LAK on r2SCAN geometries predicts that an In atom (bonded to 6 O; 3.86 Å from the defect) at an O vacancy holding two H (charge 0; as two H on metals; the missing O was bonded to 2 Ga and 1 Zn; nearest metals Ga at 1.7 Å, Ga at 1.9 Å, Zn at 2.0 Å, Zn at 3.8 Å and In at 3.9 Å) in InGaZnO4 with an amorphous structure (remark: such values missed their lab check, which had only other elements; a learned potential made the glass; the sign means little, as η is near 1) has a ¹¹⁵In NMR quadrupolar coupling parameter C_Q of -216 MHz.